DFT results

DFT-PBEsol run on Sc₄Sb₂PS (P2/m), neutral scandium on the antimony site (site 1 of 2), cell size N_atoms = 32 finished: density of states within about 0.4 eV of the Fermi level = 0.547 states/eV per atom
HISS run on In2Ga2P3As (P3m1), (11-20) surface, 6.0 Å film (remark: doubtful: it includes the strain energy of another functional's geometry) finished: surface energy = 0.68 J/m²